First-principles data

compound; space group; system; method; remark; result; experiment
L12 trinickel silicide; -; (111) surface plane; r²SCAN; -; "E_ad of H using r²SCAN -1.00 eV; ΔE_ads(OH) at the r²SCAN level -0.40 eV; difference in adsorption energy (H minus OH) at the r2SCAN level -0.61 eV"; -
Ga₁₁Si₃₆C₃₆BiN₁₂; Cm; -; r²SCAN; -; cell volume per atom 10.7 A^3/atom; -
CdZnSn₂As₄; I4̄; (103) surface plane; r²SCAN+rVV10; -; surface energy γ 0.80 J m⁻²; -
CdZn₃Se₄; P4̄3m; -; r²SCAN+rVV10; -; cell volume per atom 23.9 A^3/atom; -
Gd-123 (gadolinium barium copper oxide); -; ion: O, by: vacancy, directions: 3; r²SCAN+U (on a learned potential's structures, which DFT didn't relax again where its forces were small, with any size correction from that potential's own relaxations); here with no correction for the supercell's size; 3D percolation barrier for vacancy-mediated O migration 1.99 eV; -
LaGaTeO₆; P3̄1c; -; r²SCAN; -; formation energy per atom -2.24 eV atom⁻¹; -
Cr₄₇Ge₁₆; P4̄m2; non-spin-polarized; r²SCAN; -; calculated electronic band gap 0.00 eV; -
MgZr₂O₅; Cmcm; (110) surface plane; the study of adsorption in HSE06 (starting from r²SCAN's structures); -; E_ads(F) from HSE06 1.263 eV; -
DyCuIn5; P4/mmm; -; LDA; -; cell volume per atom 21.6 A^3/atom; -
BaSr₂MgSi₂O₈; P3̄m1; (011̄1) surface plane; band alignment in G0W0 (on r²SCAN's bands); about 2.4 eV more on a face of like energy; "ionisation potential of the most stable crystal face from one-shot GW 5.79 eV; one-shot GW electron affinity at the most stable facet -2.14 eV"; -
Cr₃GaN; P4̄m2; (100) surface plane; PET-MAD, on structures that it relaxed and DFT didn't; on the CrGa side of (100), with the saddle 0.35 eV below the gas; E_a(H₂(g) dissociative adsorption, MLIP//MLIP) 0.00 eV; -
Rb₂Pb₂Se₃; C2/c; (010) surface plane; the study of adsorption in HSE06 (starting from r²SCAN+rVV10's structures); -; E_ads(H) from HSE06 1.05 eV; -
YSc₂Mg₂; I4/mmm; -; GGA-PBEsol; -; "crystal density 3.08 g/cm^3; energy relative to competing phases 34 meV atom⁻¹; electronic DOS g(E_F) 1.61 per eV per atom"; -
Tl₆WO₁₂; R3̄; -; r²SCAN+rVV10; -; cell volume per atom 13.5 A^3/atom; -
CuGa2AsTe2; I-4m2; (100) surface; r²SCAN; -; surface energy γ 0.52 J m⁻²; -
MgAg3Sn; R-3m; -; r²SCAN+rVV10; -; "modulus of elasticity in shear 17 GPa; tensile modulus 48 GPa"; -
AgZnGaSe₃; I4̄2d; -; DD-RSH-CAM with spin-orbit coupling; -; calculated electronic band gap 1.99 eV; -
La₂ZnRhO₆; P2₁/c; -; r²SCAN; -; "crystal density 7.23 g/cm^3; energy relative to competing phases -10 meV atom⁻¹; cohesive energy (E_coh) 5.69 eV atom⁻¹"; -
Ba8SrAu4ZrO16; P1; -; r²SCAN; -; cell volume per atom 18.1 A^3/atom; -
C49 TiSi2; Cmcm; -; r²SCAN; -; "crystal density 4.07 g/cm^3; energy relative to competing phases -14 meV atom⁻¹; cohesive energy (E_coh) 5.21 eV atom⁻¹; electronic DOS g(E_F) 0.24 per eV per atom"; density 3.9 g/cm³ (C49)
Pt4Ag5; I4/mmm; -; r²SCAN; -; cell volume per atom 16.2 A^3/atom; -
Cs2CdTe2; Ibam; (130) surface; r²SCAN+rVV10; -; surface energy γ 0.23 J m⁻²; -
copper sulphate; Pnma; -; r²SCAN; -; "modulus of elasticity in shear 36 GPa; tensile modulus 93 GPa"; -
strontium pyroantimonate weberite; -; -; r²SCAN; -; cell volume per atom 13.6 A^3/atom; -